First-principles data

We ran SevenNet-0 (machine-learned potential) on Cd2Hg2STe3 (space group P3m1) (+1% biaxial strain in the (0001) plane) and found that its volume per atom is 34.6 Å³ per atom.

We ran PET-OMAD-S (machine-learned potential) on GaAl₃PSb₃ (space group #160) and found that its lowest Γ-point phonon frequency excluding acoustic modes (imaginary reported as negative) is 39.79 1/cm.

When C₁₄H₉I (space group #62) (at p = 1.5 GPa) is calculated with DFT (LDA) (remark: doubtful), the conduction-band effective mass is 1.63 m_e.

We ran DFT-HSE06 on Ru₃GaGe₂ (space group #187) and found that its mean density of states in a window of roughly ±0.4 eV centred on EF is 0.687 states/eV per atom.